Computed values

[HSE] alpha-alumina, complex of zirconium incorporated on the aluminum sublattice and carbon incorporated on the oxygen sublattice, charge 0, spin 1/2, about C1 symmetry, nucleus: O with 3 Al at 1.84 to 1.98 Å and 1 Zr at 2.08 Å, 4.05 Å from the atom with the most spin: ¹⁷O isotropic hyperfine coupling constant = -17.3 MHz, A_dip(¹⁷O) (A∥ = A_iso + 2A_dip) = -4.88 MHz, C_Q(¹⁷O) = 2.35 MHz, electric field gradient asymmetry parameter = 0.77, Voronoi spin population of the atom = 0.026 electrons, s contribution to the site's PAW-sphere spin magnetisation = 0.002 electrons
[DD-PBE0 on HSE06 geometries] α-quartz silica, complex of germanium incorporated on the silicon sublattice and gallium incorporated on the silicon sublattice, charge +1, spin 1, about C1 symmetry, nucleus: O with 1 Ge at 1.83 Å and 1 Ga at 1.95 Å, with the most spin: ¹⁷O isotropic hyperfine coupling constant = -32.1 MHz, A_dip(¹⁷O) (A∥ = A_iso + 2A_dip) = -69.7 MHz, C_Q(¹⁷O) = -14.5 MHz, Voronoi spin population of the atom = 0.957 electrons
[PBEsol on HSE06 geometries] magnesium oxide, complex of a magnesium vacancy defect and scandium incorporated on the magnesium sublattice, charge +2, spin 3/2, about C2v symmetry, nucleus: O with 5 Mg at 2.09 to 2.20 Å, 2.97 Å from the atom with the most spin, mean of 2 alike: ¹⁷O isotropic hyperfine coupling constant = -7.58 MHz, A_dip(¹⁷O) (A∥ = A_iso + 2A_dip) = -16.2 MHz, C_Q(¹⁷O) = -5.38 MHz, Voronoi spin population of the atom = 0.426 electrons
[DD-PBE0 on HSE06 geometries] HfZrO4 (space group Pc), F on O's site next to Ti on Hf's site, polar orthorhombic phase, Hf and Zr in alternate (001) planes, charge +2, spin 1/2, on the O site with 1 Hf and 2 Zr at a mean 2.11 Å, about C1 symmetry, nucleus: O with 1 Ti at 2.10 Å, 1 Hf at 2.16 Å, 1 O at 2.22 Å and 1 Zr at 2.36 Å, with the most spin: ¹⁷O isotropic hyperfine coupling constant = -58.3 MHz, A_dip(¹⁷O) (A∥ = A_iso + 2A_dip) = -89.8 MHz, C_Q(¹⁷O) = -8.24 MHz, Voronoi spin population of the atom = 0.572 electrons
[DD-PBE0 on HSE06 geometries] hafnium oxide (space group Pca21, no. 29), complex of zirconium incorporated on the hafnium sublattice and tantalum incorporated on the hafnium sublattice, charge -1, spin 1, about C1 symmetry, nucleus: O with 1 Hf at 2.01 Å, 1 Zr at 2.08 Å and 1 Ta at 2.16 Å, 2.16 Å from the atom with the most spin (remark: the electron may be partly the host's own): ¹⁷O isotropic hyperfine coupling constant = 1.21 MHz, A_dip(¹⁷O) (A∥ = A_iso + 2A_dip) = 1.38 MHz, C_Q(¹⁷O) = 1.83 MHz, Voronoi spin population of the atom = 0.071 electrons
[PBEsol on HSE06 geometries] C-type yttrium oxide, tin incorporated on the yttrium sublattice, charge -2, spin 1/2, on the Y site with 6 O at a mean 2.28 Å, about C3 symmetry, nucleus: O with 4 Y at 2.26 to 2.32 Å, 4.64 Å from the atom with the most spin, mean of 3 alike (remark: this charge is never the stable one): ¹⁷O isotropic hyperfine coupling constant = -1.19 MHz, A_dip(¹⁷O) (A∥ = A_iso + 2A_dip) = -0.20 MHz, C_Q(¹⁷O) = -0.79 MHz, Voronoi spin population of the atom = 0.003 electrons
[DD-PBE0 on HSE06 geometries] m-zirconia, mercury incorporated on the zirconium sublattice, charge -1, spin 1/2, about C1 symmetry, nucleus: O with 3 Zr at 2.15 to 2.25 Å and 1 Hg at 2.22 Å, 4.37 Å from the atom with the most spin (remark: this charge is never the stable one): ¹⁷O isotropic hyperfine coupling constant = -26.3 MHz, A_dip(¹⁷O) (A∥ = A_iso + 2A_dip) = -15.2 MHz, C_Q(¹⁷O) = -3.31 MHz, Voronoi spin population of the atom = 0.091 electrons
[DD-PBE0 on HSE06 geometries] zircon-type hafnium silicate, complex of lanthanum incorporated on the hafnium sublattice and lanthanum incorporated on the hafnium sublattice, charge -1, spin 1/2, about C2h symmetry, nucleus: O with 1 Si at 1.62 Å and 2 Hf at 2.06 to 2.33 Å, 6.27 Å from the atom with the most spin, mean of 2 alike: ¹⁷O isotropic hyperfine coupling constant = -2.70 MHz, A_dip(¹⁷O) (A∥ = A_iso + 2A_dip) = -3.00 MHz, C_Q(¹⁷O) = -2.83 MHz, Voronoi spin population of the atom = 0.017 electrons
[DD-PBE0 on HSE06 geometries] rutile germanium dioxide, cobalt incorporated on the germanium sublattice, charge -2, spin 3/2, about D2h symmetry, nucleus: O with 3 Ge at 1.86 to 1.90 Å, 4.38 Å from the atom with the most spin, mean of 2 alike: ¹⁷O isotropic hyperfine coupling constant = -2.80 MHz, A_dip(¹⁷O) (A∥ = A_iso + 2A_dip) = -0.24 MHz, C_Q(¹⁷O) = 7.54 MHz, Voronoi spin population of the atom = 0.003 electrons
[r2SCAN on HSE06 geometries] rutile TiO2 (space group P42/mnm), Co on Ti's site, charge 0, spin 1/2, about C1 symmetry, nucleus: O with 1 Co at 1.89 Å and 2 Ti at 1.92 to 1.98 Å, 1.89 Å from the atom with the most spin, mean of 3 alike (remark: a lower, rearranged state exists; in a test radical the isotropic part was over 25% off the all-electron value): ¹⁷O isotropic hyperfine coupling constant = -2.74 MHz, A_dip(¹⁷O) (A∥ = A_iso + 2A_dip) = 5.70 MHz
[PBEsol on HSE06 geometries] β-gallium oxide (space group C2/m, no. 12), iron incorporated on the gallium sublattice, charge -1, spin 2, on the Ga site with 6 O at a mean 2.00 Å, about Cs symmetry, nucleus: O with 3 Ga at 1.84 to 2.04 Å and 1 Fe at 2.10 Å, 2.1 Å from the atom with the most spin, mean of 3 alike: ¹⁷O isotropic hyperfine coupling constant = -8.62 MHz, A_dip(¹⁷O) (A∥ = A_iso + 2A_dip) = -2.30 MHz, Voronoi spin population of the atom = 0.056 electrons
[PBEsol on HSE06 geometries] zinc oxide, complex of an oxygen vacancy defect and silver incorporated on the zinc sublattice, charge 0, spin 1/2, about Cs symmetry, nucleus: O with 4 Zn at 1.94 to 1.99 Å, 3.5 Å from the atom with the most spin, mean of 2 alike (remark: this charge is never the stable one): ¹⁷O isotropic hyperfine coupling constant = -9.69 MHz, A_dip(¹⁷O) (A∥ = A_iso + 2A_dip) = -4.24 MHz, C_Q(¹⁷O) = -0.80 MHz, Voronoi spin population of the atom = 0.028 electrons